Calculations on the (100) surface of BaCaCuO3 [C2/m] (18.6 Å film) with BEEF-vdW yield a theoretical band gap of 0.00 eV.